The Si(Al) defect (13-fold site) in intermetallic Rh2CuAl8 (C2/m) (on 1 of 24 sublattice sites) was studied in OFR2, where its DOS within ~0.4 eV of EF equals 0.269 states/eV per atom.

Within HSE06, orthorhombic ZnSnN2 (Pna21) is found to have a calculated energy band gap of 1.36 eV.

Within HSE06, Ba2MgBi2 (Cmc21) is found to have a calculated largest gap near EF of 0.947 eV and a calculated energy gap between occupied and unoccupied states of 0.947 eV.

Within LDA, the (110) face of intermetallic RuRh2Co (P4/mmm) (7.5 Å slab) is found to have a net spin moment of 0.41 Bohr magnetons per atom.